Calculated properties

compound & symmetry & case & method & remark & result \\
\hline
NbPdSi & Pnma, #62 & - & LDA & - & volume per atom 15 Å³ per atom \\
Sm5Zn4In & P4/mmm & (110) surface & RPBE & - & DFT-RPBE adsorption energy E$_{ads}$ of N -0.82 eV \\
Cu$_2$ZnSiS$_4$ & Pc, #7 & - & an optimally tuned hybrid (PBE-based, with a spin-orbit correction) & - & theoretical optimally tuned hybrid-functional separation between the lowest direct gap and the fundamental gap 0.00 eV \\
HgCd2Te2S & Cmc21 & - & derived from a search for surface states (r2SCAN+rVV10) & may differ on a face or cut of like energy & surface band gap as a percentage of the bulk gap at the semi-local level 100 % \\
YRu2RhB2 & Cmmm & - & r2SCAN & - & volume per atom 13 Å³ per atom \\
PuNbO$_4$ & C2/c, #15 & - & HSE06 & - & volume per atom 13 Å³ per atom \\
Sc$_4$Co$_7$Ge$_6$ & Im$\bar{3}$m, #229 & - & r2SCAN & - & volume per atom 14 Å³ per atom \\
Ba$_6$Bi$_3$O$_2$ & I4/mmm, #139 & - & r2SCAN+rVV10 & - & volume per atom 36 Å³ per atom \\
AuIrTe4 & P2/m & - & r2SCANh & - & net magnetic moment μ 0.0 μB/atom \\
In5Pb & Cmmm & - & r2SCAN & - & net magnetic moment μ 0.0 μB/atom \\
ZrPtGe$_2$ (102) & P4/nmm, #129 & - & r2SCAN & - & WF 4.6 eV \\
ZrMoN2 & Pnma & - & r2SCAN & - & surface energy γ of the lowest-energy face in its most stable termination 1.80 J/m2; WF of the most easily formed facet in its most stable termination 2.84 eV \\
MgNi$_{15}$Si$_8$O$_{32}$ (20$\bar{1}$) & C2/m, #12 & - & r2SCAN+U & - & γ$_{surf}$ 1.9 J/m2 \\
Ca2MoO5 & C2 & - & r2SCAN & - & volume per atom 15 Å³ per atom \\
La2ZnO4 & Pnma & - & r2SCAN & - & static ε$_r$ 15 \\
Ba$_3$Bi$_2$MgO$_9$ (10$\bar{1}$4) & P6$_3$/mmc, #194 & - & r2SCAN+rVV10 & - & γ$_{surf}$ 1.2 J/m2 \\